Calculated properties

PBEsol on HSE06 geometries gives a Tc-for-Hf substitution in baddeleyite-type HfO2 (charge -2, spin 1/2, about C1 symmetry, nucleus: Tc with 6 O at 2.07 to 2.33 Å, part of the defect and with the most spin) (remark: transition-metal guests' couplings missed their lab check; the orbital term is left out, and may be large) an isotropic hyperfine coupling constant a_iso of ⁹⁹Tc of -239 MHz and a ⁹⁹Tc dipolar hyperfine constant b (A∥ = a + 2b) of 110 MHz.

PBEsol on HSE06 geometries predicts that Tc on Ge's site in rutile GeO2 [P42/mnm] (charge 0, spin 3/2, about D2h symmetry, nucleus: Tc with 6 O at 1.97 to 1.98 Å, part of the defect and with the most spin) (remark: transition-metal guests' couplings missed their lab check; the orbital term is left out, and may be large) has an isotropic hyperfine coupling constant a_iso of ⁹⁹Tc of -210 MHz and a ⁹⁹Tc dipolar hyperfine constant b (A∥ = a + 2b) of -6.13 MHz.